First-principles data

When the (111) surface of Na4Tl4Al6Si6O24BrF in P23 is calculated with r²SCAN, the E_surf is 0.96 J/m2. We ran r²SCAN on Na₂Li₂Ba₅Pb₂Sb₄ in #164 and found that its formation energy is -0.99 eV per atom.